DFT results

[HSE06] hexagonal La2O3, pair made of F substituting for O and Sr substituting for La, charge +1, spin 1/2, on the O site with 6 La at a mean 2.73 Å, about C1 symmetry, nucleus: La with 7 O at 2.31 to 2.81 Å, 2.81 Å from the atom with the most spin (remark: a lower, rearranged state exists; the isotropic part lacks core polarization): smallest-magnitude principal value of the HFC tensor A(¹³⁹La) = -10.1 MHz, ¹³⁹La A-tensor principal component (intermediate in magnitude) = -26.1 MHz, eigenvalue of the ¹³⁹La hyperfine interaction tensor with the largest absolute value = -26.8 MHz